formula, symmetry, system, method, remark, result
Y16Si11Te, No. 81, -, r2SCAN, -, volume 24.5 Å³/atom
Mg2Ti5ReN8, Immm, (001) surface, r2SCAN, -, surface energy 1.33 J/m2
Fe2Ga2S5, No. 194, -, r2SCAN+rVV10, the magnetic order is undecided, largest atomic moment 3.32 μB; magnetisation 0.00 T; size of the spin polarisation at Fermi level 0.00 %
LaBi10AuTa4O28 (100), No. 1, -, r2SCAN, -, surface energy 0.59 J/m2
Ca4TeO7, No. 4, -, HSE06, -, calculated band gap 4.98 eV
Hf4Ir2Pd2Sn2SbAs (30-1), No. 5, -, r2SCAN, -, surface energy 1.81 J/m2
K2Br (10-13), No. 194, -, r2SCAN, -, surface energy 0.15 J/m2
HoScRe3Os, P63mc, -, r2SCAN, -, density 15.11 g/cm³; energy above competing phases 10 meV/atom; states at Fermi level 0.89 per eV per atom
Na2LiY2B3N6, No. 224, -, DD-r2SCANH with spin-orbit coupling, -, calculated band gap 4.10 eV
SrCaTiGeO6 (11-20), No. 146, -, r2SCAN, -, surface energy 1.29 J/m2
MgBAsO5, P21/c, -, DD-RSH-CAM with spin-orbit coupling, -, calculated band gap 7.20 eV
TaW3, No. 12, -, r2SCAN, -, formation energy -0.10 eV/atom
K2SnS3, P-1, -, r2SCAN+rVV10, -, calculated band gap 2.74 eV
Sr3Pt2O7, Cmc21, -, r2SCAN, -, shear modulus 57 GPa; Young's modulus 150 GPa
Bi2Al4O9, No. 55, neutral V_Bi center, r2SCAN, -, change of the net moment by a vacancy 1 μB
LaAg2Cd8In, No. 141, -, r2SCAN, -, net magnetic moment 0.00 μB/atom